Simulation summary

Within r2SCAN, the 36 Ga atoms in amorphous In-Ga-Zn-O (In:Ga:Zn = 1:3:2) (no defects, quench #8) (remark: such values missed their lab check; a learned potential made the glass) is found to have a mean abs(C_Q) of Ga-71 over all sites of 16.1 MHz, a mean gallium-71 quadrupolar coupling magnitude C_Q for the 29 atoms with 4 oxygen nearest neighbours of 16.9 MHz and a mean gallium-71 quadrupolar coupling magnitude C_Q for the 7 atoms with 5 oxygen nearest neighbours of 12.8 MHz. Within HSE06 on r2SCAN geometries, the 24 Ga atoms in In-Ga-O in the amorphous phase (In:Ga at. ratio 2:1) (no defects, quench #8) (remark: such values missed their lab check; a learned potential made the glass) is found to have a mean abs(C_Q) of Ga-71 over all sites of 15.5 MHz, a mean gallium-71 quadrupolar coupling magnitude C_Q for the 10 atoms with 4 oxygen nearest neighbours of 15.2 MHz and a mean gallium-71 quadrupolar coupling magnitude C_Q for the 12 atoms with 5 oxygen nearest neighbours of 14.3 MHz. The 36 Ga atoms in amorphous In-Ga-Zn oxide (In:Ga:Zn = 1:2:1) (defect-free, quenched sample 6) was studied in HSE06 on r2SCAN geometries (remark: such values missed their lab check; a learned potential made the glass), where its mean abs(C_Q) of Ga-71 over all sites equals 18.3 MHz, its mean gallium-71 quadrupolar coupling magnitude C_Q for the 30 atoms with 4 oxygen nearest neighbours equals 18.5 MHz and its mean gallium-71 quadrupolar coupling magnitude C_Q for the 6 atoms with 5 oxygen nearest neighbours equals 17.5 MHz. The 18 Ga atoms in amorphous In-Ga oxide (In:Ga = 3:1) (defect-free, quenched sample 8) was studied in HSE06 on r2SCAN geometries (remark: such values missed their lab check; a learned potential made the glass), where its mean abs(C_Q) of Ga-71 over all sites equals 18.9 MHz, its mean gallium-71 quadrupolar coupling magnitude C_Q for the 8 atoms with 4 oxygen nearest neighbours equals 21.5 MHz and its mean gallium-71 quadrupolar coupling magnitude C_Q for the 9 atoms with 5 oxygen nearest neighbours equals 16.5 MHz.